Simulation summary

Q: What does binary-encounter-Bethe (BEB) theory on Hartree-Fock orbitals with an ωB97M-V threshold give for gaseous Hf(NH2)2 (name: diamidohafnium) (remark: not checked against measurements; Hartree-Fock's electronic state may differ from DFT's; the spin-orbit correction may lower a closed shell slightly too much)?
A: The maximum total ionisation cross section by electron impact is 10.8 Å² and the electron impact energy at maximum σ$_{ion}$ is 63 eV.

Task: estimate the r2SCAN+rVV10 result for a neutral N atom on Si's site in 4H-SiC(000-1):H surface (simulation box cross-sectional area: 0.98 nm2) (remark: this method missed its lab check; includes a rearrangement of the surface; the dopant has lost some of that site's bonds).
Answer: segregation energy from the sixth atomic layer to the second atomic layer (negative if favourable) -0.89 eV and segregation energy from the sixth atomic layer to the fourth atomic layer (negative if favourable) -0.09 eV

Q: What does r2SCAN on HSE06 geometries give for molybdenum on the hafnium site in monoclinic hafnium oxide (P2$_{1}$/c) (charge +1, spin 1/2, about C1 symmetry, nucleus: O with 1 Mo at 1.93 Å and 2 Hf at 2.13 to 2.21 Å, 1.93 Å from the atom with the most spin)?
A: The electric quadrupole interaction constant eQV_zz/h of O-17 is -2.93 MHz and the net spin within the atom's Voronoi cell is 0.030 electrons.

Task: estimate the ωB97M-V//ωB97X-D3(BJ) result for the gas-phase dissociative ionization e⁻ + HfF4(NCMe) → HfF4 + MeCN⁺ + 2 e⁻ (NCMe: acetonitrile) (remark: not checked against measurements).
Answer: reaction threshold energy from thermochemistry at 0 K 12.68 eV

Task: estimate the r2SCAN+rVV10 result for GaN in the flat-layer P6_3/mmc-type hexagonal structure (planarity imposed), 16.7% of cation sites occupied by Gd (in-plane cell vectors of the wurtzite phase's (0001) plane scaled by 0% biaxial strain, one special quasi-random Ga$_{40}$Gd$_{8}$N$_{48}$ cell) (remark: not checked against measurements).
Answer: film energy relative to the wurtzite-type film 459.3 meV per formula unit

Q: What does RPBE//rev-vdW-DF2 give for Si-terminated HfSi(210) (unit cell with b < c < a) with an adsorbed layer of CH$_{3}$O (slab area 1.07 × 10⁻¹⁴ cm² per cell) (remark: not checked against measurements; the surface itself rearranges; may be far too high, as forms that rebuild the surface were set aside)?
A: The adlayer energy of formation normalized per adsorbate, 15.0 adsorbates per nm², reference gases CH$_{4}$, H$_{2}$O and H$_{2}$ is 2.28 eV.

Q: What does r2SCAN ΔSCF on r2SCAN+rVV10 geometries give for a surface O atom (bonded to 3 Al, and to Mo of the adsorbate; 0.2 Å below the adsorbate-free surface's top heavy atom) beside the adsorbed product of the step MoF6 → MoF5* + F* on bare α-Al2O3(0001) (coverage 0.73 per nm²) (remark: its lab check passed, but had no case like this; the product may have lower forms; less sure, as electrons probably drifted into a level that the hole pulls down)?
A: The O 1s core ionization energy (relative to the vacuum level of the surface with no adsorbate, calibrated using one experimental peak) is 536.76 eV, the oxygen 1s core-electron binding energy shift (ΔCEBE) from the same level in the substrate is 1.42 eV and the core-hole screening contribution to the O 1s BE shift relative to the substrate signal is -0.37 eV.

Task: estimate the r²SCAN result for an In atom (neighbours O at 2.07, 2.14, 2.14, 2.21 and 2.31 Å; nearest metal Ga at 2.96 Å; 5.26 Å from the defect) at an O vacancy (charge +1; the missing O was bonded to 1 In, 2 Ga and 1 Zn; nearest metals Ga at 1.8 Å, In at 1.9 Å, Ga at 2.1 Å, Zn at 2.5 Å and Zn at 3.5 Å) in a-InGaZnO (In:Ga:Zn = 1:2:1) (remark: not checked against measurements; a learned potential made the glass; this method's Ga and In couplings were 30 to 70% too small in two measured radicals; the isotropic part lacks core polarization; this form is never the stable one in HSE06).
Answer: isotropic ¹¹⁵In HFCC 118 MHz, smallest-magnitude principal value of the ¹¹⁵In hyperfine tensor 116 MHz, ¹¹⁵In A-tensor principal value (middle by absolute value) 116 MHz and largest-magnitude eigenvalue of the In-115 hyperfine matrix 123 MHz

Task: estimate the r2SCAN+rVV10//PBE0-D3(BJ) result for the gas-phase reaction Al(C2H5)2(EtCp) → Al(C2H5)(EtCp) + C2H5 (remark: not checked against measurements).
Answer: enthalpy change for the reaction at 298 K 271.8 kJ/mol

Task: estimate the r²SCAN result for SiGe (F-43m) with In on 3.7% of the Si sites (8.7×10²⁰ cm⁻³) (ordered alloy, periodic array of neutral dopants, at the undoped r2SCAN lattice) (remark: not checked against measurements).
Answer: average linear lattice strain if the cell were allowed to relax 0.355 %, Δa/a per unit doping concentration 4.09 Å^3 and calculated ΔE$_{g}$ from dopant-induced strain only 0.016 eV

Task: estimate the r²SCAN result for the sigma-3 asymmetric tilt grain boundary (44-5)/(-2-27) with tilt axis [1-10] in fcc Rh (remark: this method missed its lab check).
Answer: grain boundary energy 1.262 J/m^2 and excess volume divided by interface area, δV 0.32 Å

Q: What does r2SCAN+rVV10//rev-vdW-DF2 give for the reaction SiICH2CHCH2* → SiCH2CHCH2* + I* on Ni-terminated δ-Ni2Si(100) (axes b < a < c) (remark: not checked against measurements)?
A: The Δ$_{r}$E for separately adsorbed species is -0.66 eV.